Calculated properties

Calculations on Ti5AlC2 (P-6m2) with HSE12s yield an electronic density of states near the Fermi level (within about 0.2 eV) of 0.279 states/eV per atom.
With HSE06, we obtain for Ni2Ag3 (R-3m) (in the unit cell of Pt2Ag3) an electronic density of states near the Fermi level (within about 0.2 eV) of 0.251 states/eV per atom, a degree of spin polarisation around E_F of -5.19 % and a max. atomic spin moment m_s of 1.198 μB.
Calculations on Mn2Pb3Se2Te3 (R3m) with revPBE0 (remark: not the ground state) yield a computed bandgap of 1.45 eV.
Calculations on NbAsP (C2/m) (shear strain of +3.6% between the [001] and [010] directions) with GGA-PBEsol yield a minimum optical phonon frequency ω_min at the Γ point (imaginary modes negative) of 139.6 1/cm.
With GGA-PBEsol, we obtain for InC3O6H3 (R3m) an elastic stiffness coefficient c33 of 105.7 GPa, an elastic stiffness coefficient c44 of 19.75 GPa, a Voigt-Reuss-Hill Poisson ratio ν_VRH of 0.379, a longitudinal wave velocity of the polycrystalline aggregate of 5.756 km/s, a shear sound speed (polycrystalline) of 2.541 km/s and an elastic Debye temperature θ_D of 412.3 K.
Calculations on BaYAgS3 (Cmcm) with GGA-PBEsol yield a bulk modulus B of 57 GPa.
With LDA, we obtain for Cd3SnSe4 (I-42m) a formation energy of -0.38 eV per atom.
Calculations on F (C2/m) (at a pressure of 1.5 GPa) with HSE06+D3 yield a minimum optical phonon frequency ω_min at the Γ point (imaginary modes negative) of 65.40 1/cm.
Calculations on GdCu2In (Fm-3m) with HSE12s yield a minimum optical phonon frequency ω_min at the Γ point (imaginary modes negative) of 106.8 1/cm.
With MACE-MPA-0 (machine-learned potential), we obtain for ordered Cd0.4Zn0.6Te (I-4m2) a minimum optical phonon frequency ω_min at the Γ point (imaginary modes negative) of 30.26 1/cm.
Calculations on LaPt4Ag (P-6m2) with SG4 yield an electronic density of states near the Fermi level (within about 0.2 eV) of 0.716 states/eV per atom.
Calculations on Cs2Ga2SeTe3 (C2) with SevenNet-l3i5 (machine-learned potential) yield a bulk modulus B of 16 GPa.
Calculations on rock-salt HfC (+1% [110] uniaxial strain) with GGA-PBEsol (remark: without LO-TO splitting) yield a highest phonon wavenumber at q = 0 (without LO–TO splitting) of 458 1/cm.
Calculations on Si2ClF5 (I4mm) with r²SCAN yield a hole eff. mass (directional harmonic avg.) of 3.517 m0.
Calculations on InGa3Te2Se2 (R3m) (under biaxial strain of +0.5% in the (0001) plane) with HSE06+D3(BJ) (remark: without LO-TO splitting) yield a highest phonon wavenumber at q = 0 (without LO–TO splitting) of 299 1/cm.
Calculations on Cs2Cd2SPo2 (C2/m) (+2% [001] uniaxial strain) with r²SCAN yield a computed bandgap of 1.45 eV.